ScTi3Sn7SbO16 (space group P1)
functional: r²SCAN
largest {hkl} Wulff area fraction: 21 %

Sb₃Se₂ (space group R3̄m)
functional: r2SCAN+rVV10
D_calc: 6.27 g/cc
decomposition energy (negative if stable): 68 meV per atom
cohesive energy Ec: 2.88 eV per atom
electronic density of states at the Fermi level N(EF): 0.58 per eV per atom

Pt₂IrNi₂ (space group R3̄m), compare: mixture
functional: LDA against the same mixture relaxed again
LDA energy relative to the mixture of competing phases: 48 meV per atom

Ir₂Ni₁₃O₁₆ (space group R3̄m)
functional: r2SCAN+U
enthalpy of formation: -1.1 eV per atom